First-principles data

Q: What does DFT-PBE give for KNaGa3 (space group I4/mmm) (remark: doubtful: it includes the strain energy of another functional's geometry)?
A: The enthalpy of mixing ΔH_mix from the I4/mmm end members K2Ga3 and Na2Ga3 is 9.392 meV/atom.